DFT results

DFT (r2SCAN) predicts that Ni₄VO₈ (R3m) (remark: the magnetic order is undecided) has a magnetic moment of 0.00 μB per atom.

a search for surface states (r²SCAN+rVV10) predicts that CdAl₂Te₄ (Pmn2₁) has a theoretical part of the gap that surface states fill of 0.02 eV, a theoretical reach of filled surface states into the gap of 0.00 eV and a theoretical reach of empty surface states into the gap of 0.02 eV.